DFT-LDA run on BaPbSSe in #160 finished: mean atomic volume = 29.4 Å3/atom
r2SCAN meta-GGA run on ScInZr4N6 in #12 finished: mean atomic volume = 12.1 Å3/atom
r2SCAN meta-GGA run on MgZn5S3Se3 in #156 finished: mean atomic volume = 21.7 Å3/atom
DFT (PBEsol) run on MgHg2ZnTe3S in #8 finished: mean atomic volume = 29.8 Å3/atom